First-principles data

AgInOS (space group P3m1, no. 156) | DFT (r2SCAN) | density of states within about 0.2 eV of the Fermi energy 0.360 states/eV per atom | mean magnitude of the group velocity on the Fermi surface 3.069 10⁵ m/s
AgC6 (space group P6/mmm, no. 191) | DFT-PBEsol | density of states within about 0.2 eV of the Fermi energy 0.129 states/eV per atom
Ca2AgAuP2 (space group P-6m2, no. 187) | DFT-PBE (remark: doubtful) | density of states within about 0.2 eV of the Fermi energy 0.037 states/eV per atom
TiTaNb2N4 (space group P3m1, no. 156), same cell size and shape as ZrTaNb2N4 | DFT-PBEsol | density of states within about 0.2 eV of the Fermi energy 0.284 states/eV per atom
silver aluminum telluride (AgAlTe2) (space group R-3m, no. 166) | DFT-PBE | density of states within about 0.2 eV of the Fermi energy 0.358 states/eV per atom | mean magnitude of the group velocity on the Fermi surface 5.153 10⁵ m/s
L12 Fe3Ni, (111) in-plane biaxial strain of -1.2% | DFT-PBE | density of states within about 0.2 eV of the Fermi energy 1.400 states/eV per atom | spin polarization near E_F 22.81 % | highest spin magnetic moment among all atomic sites 1.762 Bohr magnetons
Ca2Y2CBi2 (space group P-6m2, no. 187) | AM05 (remark: doubtful) | density of states within about 0.2 eV of the Fermi energy 0.132 states/eV per atom
L11 NiCu (space group R-3m) | WC (remark: doubtful) | density of states within about 0.2 eV of the Fermi energy 0.845 states/eV per atom
rock-salt neodymium monoselenide | DFT-PBE | density of states within about 0.2 eV of the Fermi energy 2.103 states/eV per atom | mean magnitude of the group velocity on the Fermi surface 1.128 10⁵ m/s | spin polarization near E_F 87.07 % | modulus of rigidity (Hill average) 26.67 GPa | E_VRH 70.23 GPa | elastic tensor component C11 138.4 GPa
VNbSe4 (space group P-6m2, no. 187) | DFT (LDA) | density of states within about 0.2 eV of the Fermi energy 0.762 states/eV per atom | spin polarization near E_F -15.35 % | highest spin magnetic moment among all atomic sites 0.727 Bohr magnetons
NbTiSiGe (space group Pmmm, no. 47), external pressure of 2.5 GPa | optB88-vdW | density of states within about 0.2 eV of the Fermi energy 0.597 states/eV per atom | mean magnitude of the group velocity on the Fermi surface 4.731 10⁵ m/s
AuBi4 (space group Ccce, no. 68) | revPBE+D3(BJ) (remark: doubtful) | density of states within about 0.2 eV of the Fermi energy 0.416 states/eV per atom
GeTiSe4 (space group Cmmm, no. 65) | DFT-PBE | density of states within about 0.2 eV of the Fermi energy 0.424 states/eV per atom
indium monosulfide (InS) (space group F-43m, no. 216) | DFT (LDA) | density of states within about 0.2 eV of the Fermi energy 0.585 states/eV per atom | mean magnitude of the group velocity on the Fermi surface 4.623 10⁵ m/s
Ge2SbGaTe5 (space group P3m1, no. 156), (0001) in-plane biaxial strain of +2% | TPSS (remark: doubtful) | density of states within about 0.2 eV of the Fermi energy 0.210 states/eV per atom
Zn3Bi2 (space group Pn-3m), at 6 GPa | DFT-PBE (remark: doubtful) | density of states within about 0.2 eV of the Fermi energy 0.230 states/eV per atom
Pb2BiTaO6 (space group P4/mmm, no. 123) | BLYP | density of states within about 0.2 eV of the Fermi energy 0.128 states/eV per atom
MnFeAl2 (space group P4/mmm, no. 123), [100] axis strained uniaxially by -1.5% | optB86b-vdW | density of states within about 0.2 eV of the Fermi energy 0.804 states/eV per atom | mean magnitude of the group velocity on the Fermi surface 2.662 10⁵ m/s | spin polarization near E_F -54.56 % | highest spin magnetic moment among all atomic sites 2.111 Bohr magnetons
RuNi3Ge4 (space group Pm) | DFT-PBE | density of states within about 0.2 eV of the Fermi energy 0.290 states/eV per atom
iridium oxide (IrO2) (space group P4_2/mnm, no. 136) | SCAN | density of states within about 0.2 eV of the Fermi energy 0.470 states/eV per atom
ZrVC2 (space group R-3m, no. 166) | WC | density of states within about 0.2 eV of the Fermi energy 0.434 states/eV per atom | mean magnitude of the group velocity on the Fermi surface 4.074 10⁵ m/s
rock-salt silver fluoride, (110) in-plane biaxial strain of +0.5% | DFT-PBEsol (remark: doubtful) | density of states within about 0.2 eV of the Fermi energy 0.218 states/eV per atom
W3Mo3B2P2 (space group Amm2, no. 38), (001) in-plane biaxial strain of -1% | SCAN | density of states within about 0.2 eV of the Fermi energy 0.498 states/eV per atom
TiRu2Al (space group Fm-3m), on the lattice of TiNi2Al | DFT-PBEsol | density of states within about 0.2 eV of the Fermi energy 0.796 states/eV per atom | mean magnitude of the group velocity on the Fermi surface 3.752 10⁵ m/s | modulus of rigidity (Hill average) 134.0 GPa | E_VRH 355.7 GPa | elastic tensor component C11 514.7 GPa | elastic tensor component C12 258.6 GPa